First-principles data

CsKCl2 [P21/m], neutral Cs-on-K antisite, 32-atom cell, from the pure elements
functional: DFT (PBEsol)
formation energy: 0.25 eV